Crystal & Symmetry & Case & Method & Remark & Formation energy [eV] \\
\hline
C1 Ge5 Si2 & Cmm2 & neutral vacant Ge site (Va_Ge) (site 3 of 3), 32-atom cell, from the pure elements & DFT-LDA & doubtful: it includes the strain energy of another functional's geometry & 1.59 \\
Hf3Ti7Ga3Sb3 & P-62m & neutral Ti-on-Sb antisite, 32-atom cell, from the pure elements & TM & doubtful: it includes the strain energy of another functional's geometry & 2.27 \\
Mg1 Ni4 O8 & R-3m & neutral interstitial O (O_i), 26-atom cell, from the pure elements & GGA-PBEsol & - & 1.22 \\
Br1 Cl3 Sb1 & P1 & neutral vacant Br site (Va_Br) (site 1 of 2), 30-atom cell, from the pure elements & rMS-RPBEl & doubtful: it includes the strain energy of another functional's geometry & 0.37 \\
ordered Cu3In0.5Ga0.5 & P-6m2 & neutral vacant Cu site (Va_Cu) (site 2 of 2), 24-atom cell, from the pure elements & HSE & doubtful: it includes the strain energy of another functional's geometry & 0.64 \\
Ga2Al4As3Sb3 & P3m1 & neutral Ga-on-As antisite (next to 1 Al and 3 Ga), 48-atom cell, from the pure elements & r2SCAN+D4 & - & 2.30 \\
Pt1 S8 Sn2 Ti1 & P2/m & neutral vacant S site (Va_S) (next to 2 Sn and 1 Ti), 24-atom cell, from the pure elements & rVV10 & - & 1.19 \\
BaCuBiAs & P4/nmm & neutral Bi vacancy, 32-atom cell, from the pure elements & PET-OMat-S (machine-learned potential) & - & 0.32 \\